Calculated properties

At the PET-OMAD-S (machine-learned potential) level, TiNb2Mo3 [P4/mmm] shows a V/N of 16.0 Å³ per atom.
According to PBEsol, SrSbBiO6 [P312] has a V/N of 15.3 Å³ per atom.
At the r2SCAN level, AuSrP [P-6m2] shows a V/N of 23.1 Å³ per atom.
At the TM level, Ti2TaHfN2 [Pm] shows a V/N of 13.2 Å³ per atom.